{"compound": "Mo2SeS3", "space_group": "P3m1, No. 156", "method": "r²SCAN+rVV10 and r²SCAN", "effective longitudinal optical phonon frequency [meV]": 38}
{"compound": "Mg2Zr5O12", "space_group": "P-1, No. 2", "method": "DFT-r2SCAN", "effective longitudinal optical phonon frequency [meV]": 74}
{"compound": "GeP2Se6", "space_group": "R3", "method": "r²SCAN+rVV10 and r²SCAN", "effective longitudinal optical phonon frequency [meV]": 22}
{"compound": "Be4TeO7", "space_group": "F-43m", "method": "DFT-r2SCAN", "effective longitudinal optical phonon frequency [meV]": 112}
{"compound": "Ta3SBr7", "space_group": "Cm, No. 8", "method": "r²SCAN+rVV10 and r²SCAN", "effective longitudinal optical phonon frequency [meV]": 20}
{"compound": "Sc2SeS2", "space_group": "Immm, No. 71", "method": "DFT-r2SCAN", "effective longitudinal optical phonon frequency [meV]": 43}
{"compound": "BaAuSF", "space_group": "Cmme, No. 67", "method": "DFT-r2SCAN", "effective longitudinal optical phonon frequency [meV]": 26}
{"compound": "BaLa2O4", "space_group": "Fd-3m", "method": "DFT-r2SCAN", "effective longitudinal optical phonon frequency [meV]": 57}
{"compound": "LiSrBi", "space_group": "Pnma, No. 62", "method": "r²SCAN+rVV10 and r²SCAN", "effective longitudinal optical phonon frequency [meV]": 18}
{"compound": "GeI2", "space_group": "P63mc", "method": "r²SCAN+rVV10 and r²SCAN", "effective longitudinal optical phonon frequency [meV]": 18}
{"compound": "Mg2PdO4", "space_group": "Imma, No. 74", "method": "DFT-r2SCAN", "effective longitudinal optical phonon frequency [meV]": 72}
{"compound": "Sc2P3N7", "space_group": "P-421m, No. 113", "method": "DFT-r2SCAN", "effective longitudinal optical phonon frequency [meV]": 82}
{"compound": "Ba6Ti5OS15", "space_group": "C2221, No. 20", "method": "DFT-r2SCAN", "effective longitudinal optical phonon frequency [meV]": 30}
{"compound": "CaMg2S3", "space_group": "P-3m1", "method": "DFT-r2SCAN", "effective longitudinal optical phonon frequency [meV]": 47}
{"compound": "2H-AgCoO2", "method": "r²SCAN+U", "effective longitudinal optical phonon frequency [meV]": 51}
{"compound": "Hf2Pt2GaSb", "space_group": "I-42d, No. 122", "method": "DFT-r2SCAN", "effective longitudinal optical phonon frequency [meV]": 23}